Within DFT (r2SCAN), Ba2LaNbO6 [No. 12] (under uniaxial strain of +2% in the [010] direction) is found to have a strain-induced change in total energy of 2.778 meV/atom and a uniaxial stress (+ tensile, − compressive) of 2.739 GPa.